Calculated properties

The (010) face of B33 ZrNi (20.0-Å-thick slab) was studied in PET-OMat-S (machine-learned potential), where its γ_surf equals 1.29 J m⁻².